| Formula | Symmetry | System | Method | Remark | Formation enthalpy [eV] |
|---|---|---|---|---|---|
| ordered MgS$_{0.25}$Te$_{0.75}$ | No. 25 | neutral S monovacancy (VS), pure-element reservoirs, 32-atom supercell | AM05 | doubtful: it includes the strain energy of another functional's geometry | 4.05 |
| PbZnS$_2$ | No. 156 | neutral Pb monovacancy (VPb) (4-fold site), pure-element reservoirs, 32-atom supercell | PET-OMat-S+D3(BJ) (machine-learned potential) | - | 2.16 |
| In2Ga2SnO8 | C2/m | neutral Sn-on-In antisite, 39-atom cell, from the pure elements | r2SCAN+D3(BJ) | - | 1.21 |
| Fe2P-type MnFeP | - | neutral P-on-Fe antisite defect (PFe), pure-element reservoirs, 27-atom supercell | GGA-PBEsol | - | 1.90 |
| ZrSi$_2$C$_3$ | No. 25 | neutral C-on-Si antisite defect (CSi) (site 3 of 3), pure-element reservoirs, 24-atom supercell | OFR2 | doubtful: it includes the strain energy of another functional's geometry | 4.70 |
| Ca$_3$Mg$_7$Ag$_4$ | No. 12 | neutral Mg monovacancy (VMg) (site 3 of 4), pure-element reservoirs, 42-atom supercell | r2SCAN+SOC | doubtful: it includes the strain energy of another functional's geometry | 1.08 |
| ordered In$_{0.125}$Al$_{0.875}$N | No. 6 | neutral N monovacancy (VN) (site 5 of 8), pure-element reservoirs, 32-atom supercell | LDA | doubtful: it includes the strain energy of another functional's geometry | 6.18 |
| Zr3TiSeTe7 | P3m1 | neutral Se-on-Te antisite (site 7 of 7), 36-atom cell, from the pure elements | HSE06+D3(BJ) | doubtful: it includes the strain energy of another functional's geometry | -0.30 |
| Pt$_6$PdSn | No. 123 | neutral Pd monovacancy (VPd), pure-element reservoirs, 32-atom supercell | HSE | doubtful: it includes the strain energy of another functional's geometry | 1.12 |
| La$_2$Ir$_4$CoAs$_3$ | No. 115 | neutral Ir monovacancy (VIr) (site 2 of 3), pure-element reservoirs, 30-atom supercell | SevenNet-0 (machine-learned potential) | - | 0.61 |
| Pb$_4$Sn$_3$S$_5$Se$_2$ | No. 8 | neutral Pb-on-Sn antisite defect (PbSn) (site 1 of 3), pure-element reservoirs, 42-atom supercell | r2SCAN+SOC | doubtful: it includes the strain energy of another functional's geometry | -0.37 |
| Ag4Zn3 | I4/mmm | neutral Ag-on-Zn antisite (next to 4 Ag and 8 Zn), 35-atom cell, Zn-rich | GGA-PBEsol | doubtful | 0.04 |